First-principles data

compound & case & method & remark & lowest removal energy found among the sites, with any ligands supplied by the surface [eV] \\
\hline
4H-SiC(0001) surface with every top-layer Si capped by one H, after 6.1 H per nm² are exchanged for Br & removal of one surface atom as SiBr4(g), surface area of 0.98 nm² per cell & r²SCAN+rVV10 & not checked against measurements; an upper bound; on the hexagonally stacked one of this polytype's two terraces & 8.75 \\